{"compound": "Ti2Mo3Si3", "space_group": "C2/c", "system": "Hf substituting for Ti, 1 in 8", "method": "DFT-HSE06", "DOS within ~0.4 eV of E_F [states/eV per atom]": 0.430}
{"compound": "La5As4Sb", "space_group": "Immm", "method": "r2SCAN+SOC", "DOS within ~0.4 eV of E_F [states/eV per atom]": 0.107}
{"compound": "Ba4Sb3", "space_group": "I-43d", "system": "neutral Ba vacancy, 28-atom cell", "method": "rMS-RPBEl", "DOS within ~0.4 eV of E_F [states/eV per atom]": 0.994}
{"compound": "CaPd2Au4", "space_group": "I4/mmm", "system": "Cd substituting for Au, on 1 of 16 sublattice sites", "method": "DFT-r2SCAN", "DOS within ~0.4 eV of E_F [states/eV per atom]": 0.314}
{"compound": "WMoNi2", "space_group": "P4/mmm", "system": "Nb substituting for W, on 1 of 8 sublattice sites", "method": "DFT-r2SCAN", "DOS within ~0.4 eV of E_F [states/eV per atom]": 0.894}
{"compound": "Mn2Fe4Pt3Ni3", "space_group": "P4mm", "system": "Cu substituting for Ni (site 3 of 3), dopant: Cu, 8.33%", "method": "DFT-PBEsol", "DOS within ~0.4 eV of E_F [states/eV per atom]": 0.953, "spin polarization P close to the Fermi level [%]": -27.69}
{"compound": "A15 Nb3Au", "system": "In substituting for Au, on 1 of 8 sublattice sites", "method": "DFT-r2SCAN", "DOS within ~0.4 eV of E_F [states/eV per atom]": 1.119}
{"compound": "HfCr3", "space_group": "C2/m", "method": "mBEEF", "DOS within ~0.4 eV of E_F [states/eV per atom]": 0.800}
{"compound": "TiMoCo6", "space_group": "P4/mmm", "system": "Al substituting for Co (next to 8 Co, 2 Mo and 2 Ti), on 1 of 24 sublattice sites", "method": "DFT-PBEsol", "DOS within ~0.4 eV of E_F [states/eV per atom]": 0.985}
{"compound": "Ti2W2AlC3", "space_group": "P-6m2", "system": "Cd substituting for Al (next to 6 Al and 6 W), dopant: Cd, 12.5%", "method": "DFT-PBEsol", "DOS within ~0.4 eV of E_F [states/eV per atom]": 0.470}
{"compound": "BaMg6Zn4", "space_group": "P-6m2", "system": "neutral Mg interstitial, supercell size: 33 atoms", "method": "HISS", "DOS within ~0.4 eV of E_F [states/eV per atom]": 0.308}
{"compound": "Pt12GaSn3", "space_group": "P4/mmm", "system": "Pd substituting for Pt (site 2 of 5), on 1 of 24 sublattice sites", "method": "r2SCAN+rVV10+SOC", "DOS within ~0.4 eV of E_F [states/eV per atom]": 0.369}
{"compound": "YAuSi", "space_group": "P31m", "system": "Ag substituting for Au, on 1 of 9 sublattice sites", "method": "DFT-PBEsol", "DOS within ~0.4 eV of E_F [states/eV per atom]": 0.232}
{"compound": "Mo8P5", "space_group": "Pm", "system": "neutral Mo monovacancy (site 5 of 8), supercell size: 26 atoms", "method": "DFT-PBEsol", "DOS within ~0.4 eV of E_F [states/eV per atom]": 0.589}
{"compound": "cubic perovskite BaMoO3", "space_group": "Pm-3m", "method": "HISS", "DOS within ~0.4 eV of E_F [states/eV per atom]": 0.312}
{"compound": "TiCrAl6", "space_group": "P4/mmm", "system": "neutral Al-on-Ti antisite, 32-atom cell", "method": "DFT-HSE06", "DOS within ~0.4 eV of E_F [states/eV per atom]": 0.288, "spin polarization P close to the Fermi level [%]": -14.16, "total spin magnetic moment of the cell [μB]": 9.563, "maximum atom-resolved spin moment [μB]": 3.157}